DFT results

r2SCAN run on AgAs2O6 (space group #12) finished: mean electron mass = 1.40 electron masses
r2SCAN+rVV10 run on C21H34O4SSi (space group #1) finished: mean electron mass = 8.60 electron masses
r2SCAN+rVV10 run on thallium plutonium bromide (TlPuBr5) (space group #15) finished: mean electron mass = 21.00 electron masses
r2SCAN+rVV10 run on C9H9FN2O (space group #2) finished: mean electron mass = 4.80 electron masses
r2SCAN run on CsK3Sb2O5 (space group #8) finished: mean electron mass = 1.90 electron masses
r2SCAN run on neodymium cobalt gallium sulfide (Nd3CoGaS7) (space group #173) finished: mean electron mass = 10.00 electron masses
r2SCAN+rVV10 run on cesium rubidium uranium sulfide (Cs2RbUS4) (space group #10) finished: mean electron mass = 22.00 electron masses
r2SCAN+rVV10 run on kesterite AgCuZnSnSe4 finished: mean electron mass = 0.05 electron masses
r2SCAN+rVV10 run on C18H12Br2O2 (space group #4) finished: mean electron mass = 3.30 electron masses
r2SCAN run on Na4MnGe2Se6 (space group #5) finished: mean electron mass = 0.82 electron masses
r2SCAN+rVV10 run on Sb2TeSe2 (space group #160) finished: mean electron mass = 0.38 electron masses
r2SCAN+rVV10 run on cadmium neptunium bromide (CdNpBr6) (space group #12) finished: mean electron mass = 20.00 electron masses
r2SCAN run on CsYP4O12 (space group #14) finished: mean electron mass = 0.58 electron masses
r2SCAN run on Li2CeNdO2Te2 (space group P4mm) finished: mean electron mass = 4.80 electron masses
r2SCAN+rVV10 run on WMo3Se2S6 (space group #156) finished: mean electron mass = 0.68 electron masses
r2SCAN+rVV10 run on K2TcBr4Cl2 (space group #12) finished: mean electron mass = 3.00 electron masses